According to r2SCAN+rVV10, TaSr2N3 (C2/c) has a total magnetic moment per atom of 0.00 μ_B/atom.
At the r2SCAN meta-GGA level, a (100)-oriented SnTi2PbO6 surface (P4mm) shows a surface formation energy of 0.94 J m-2.
According to r2SCAN meta-GGA, a (11-20)-oriented PbCdCa surface (P-62m) has a surface formation energy of 0.70 J m-2.
According to r2SCAN meta-GGA, Ta3HfC4 (Pm-3m) has an elongation ratio of the Wulff shape of 1, a flatness of the equilibrium crystal habit of 1, a Wulff-shape surface energy Σγ_hkl A_hkl/ΣA_hkl of 1.708 J m-2 and a formation energy ΔEf for a 5 nm crystallite of -0.619 eV atom⁻¹.
At the r2SCAN+rVV10 level, BiBaSb (P21/m) shows a bulk modulus of 32 GPa.
At the r2SCAN+rVV10 level, TiPd5Si (P4/mmm) shows a theoretical energy gap of 0.00 eV.
In the lab, NiFe (tetrataenite, P4/mmm) shows a density of 8.275 g/cm³ (calculated from cell). At the r2SCAN meta-GGA level, L10 NiFe shows a density of 8.55 g/cm3, an E_compound − E_competing phases of -7 meV/atom, an atomisation energy per atom of 4.75 eV atom⁻¹ and a total density of states (TDOS) at EF of 0.61 per eV per atom.
According to r2SCAN meta-GGA, TaTi4C5 (I4/mmm) has a bulk modulus of 279 GPa.
At the r2SCAN+rVV10 level, Ta2Ba3O7 (I4/mmm) shows a G of 72 GPa and an elastic modulus (E) of 188 GPa.
According to r2SCAN meta-GGA, Ge64N (Cm) (spin-restricted) has an E_f of 0.04 eV atom⁻¹.
At the r2SCAN meta-GGA level, a (11-20)-oriented GaPd3Sc2 surface (P-3m1) shows a work function φ of 3.82 eV.
According to r2SCAN meta-GGA, the (110) surface of Ta2WB2 (P4/mbm) has a surface formation energy of 3.78 J m-2.